| formula | space group | theory | shear modulus of elasticity [GPa] | Young's modulus (Y) [GPa] |
|---|---|---|---|---|
| Ga₅GeBiAs₃ | Cm | r2SCAN | 33 | 85 |
| HfZr₂C₂Te | P6₃/mmc | r2SCAN | 114 | 279 |
| strontium hafnium nitride (SrHf₄N₆) | Cmcm | r²SCAN+rVV10 | 121 | 301 |
| zirconium gold carbide (Zr₉Au₄C₆) | R3̄m | r2SCAN | 90 | 228 |
| cesium tungsten oxide (Cs₁₆W₇O₂₉) | Pm | r2SCAN | 7 | 18 |
| LaY₁₂Zr₂MoO₂₄ | R3̄ | r2SCAN | 58 | 155 |
| ThSiN | R-3m | r2SCAN | 61 | 153 |
| bismuth selenide (Bi₂Se) | P3̄m1 | r²SCAN+rVV10 | 18 | 45 |
| molybdenum iron germanide (MoFe₄Ge₄) | I4/m | r2SCAN | 47 | 117 |
| BaBe2As2 | I4/mmm | r²SCAN+rVV10 | 44 | 108 |
| Sr6HfO8 | Fm-3m | r2SCAN | 59 | 147 |
| monoclinic CoGe | C2/m | r2SCAN | 96 | 242 |
| thorium iron iridium boride (Th₂FeIr₅B₂) | P4/mbm | r2SCAN | 67 | 182 |
| hafnium zirconium nitride (HfZr₄N) | C2/c | PBEsol | 55 | 143 |
| hafnium nickel ruthenium antimonide (Hf₂NiRuSb₂) | I4̄2d | r2SCAN | 76 | 196 |
| magnesium rhodium phosphide (Mg₄Rh₇P₆) | Im3̄m | r2SCAN | 83 | 213 |
| rubidium scandium zirconium oxide (RbSc₉Zr₄O₂) | P6̄m2 | r2SCAN | 43 | 107 |
| intermetallic Co₅Pt₂ | C2/m | r2SCAN | 82 | 219 |
| Au₇GeTcSb₇F₄₈ | P1 | r²SCAN+rVV10 | 8 | 21 |
| intermetallic RbK₂Pt₈ | P6₃/mmc | r2SCAN | 59 | 151 |
| manganese titanium tin oxide (MnTi₄SnO₁₂) | Cmmm | r²SCAN+U | 116 | 296 |
| RbAuTi₂Nb₂O₁₀ | P2₁/m | r2SCAN | 30 | 79 |
| Mn2FeRh4Sb | I41/amd | r2SCAN | 86 | 223 |
| Sc8Hf6N9 | R-3m | r2SCAN | 100 | 250 |
| BeAl₂SiO₆ | P2₁/c | r2SCAN | 141 | 346 |
| thallium silver niobium oxide (Tl₄AgNb₃O₁₄) | R3̄m | r2SCAN | 65 | 171 |
| Mn₃Fe₂Ge₂Si | Cmcm | r2SCAN | 62 | 159 |
| strontium silver vanadium oxide (SrAgVO₄) | P2₁/c | r2SCAN | 29 | 77 |
| HgBe4Te5 | I-4 | r2SCAN | 34 | 85 |
| Cd5In2Sn5O18 | P21/m | r2SCAN | 77 | 203 |
| niobium nitride (Nb₁₆N₁₇) | Pmm2 | r2SCAN | 208 | 509 |
| Y2Au2In | P4/mbm | r2SCAN | 35 | 92 |